4H-SiC (P63mc), C on Si's site next to Mg on Si's site, 4H polytype, charge 0, spin 1, on the hexagonal site of Si and the quasi-cubic site of Si, about C1 symmetry, nucleus: C with 3 C at 1.42 to 1.56 Å, part of the defect, 2.72 Å from the atom with the most spin
functional: HSE06
remark: the ground state is unsure
isotropic ¹³C hyperfine coupling a: 2.81 MHz
axial ¹³C hyperfine coupling b (A∥ = a + 2b): -1.38 MHz
net spin on the atom (in its Voronoi cell): -0.019 electrons
net p spin on the atom (in its PAW sphere): -0.021 electrons